Calculations on rhombohedral Sr3LaNb3O12 in No. 146 with r2SCANh (remark: the crystal is unstable) yield an energy released on reacting with solid Si of 1.84 eV per Si atom.
With r2SCANh, we obtain for Sr5Nb4O15 in P-3c1 an energy released on reacting with solid Si of 1.48 eV per Si atom.